Crystal	System	Functional	Remark	Result
adsorbate-free Ir(111)	band of the symmetric Ga-C stretch of CH3 bonded to Ga (one mode per cell) at the reacting site after the step GaMe3 → GaMe2* + Me*, 1.0 nm² cell	rev-vdW-DF2	not checked against measurements; the product may have lower forms	surface-normal component of the infrared intensity per cell 1.9 km/mol
β-phase Si3N4 (0001) surface with areal densities of 6.0 NH2/nm² and 6.0 NH/nm²	band of the antisymmetric N-C stretch of CH3 bonded to N (2 modes per cell) at the reacting site before the step N-Hf(NH2)(NMe2)2* + NH3 → N-Hf(NH2)2(NMe2)* + HNMe2 (earlier: Hf(NMe2)4 binds at N-H and loses NMe2 as HNMe2, then NH3 replaces the grafted group's NMe2 with NH2, releasing HNMe2), 1.5 nm² cell	rev-vdW-DF2	such values missed their lab check in r2SCAN+rVV10	mean harmonic wavenumber weighted by IR intensity 1148 cm⁻¹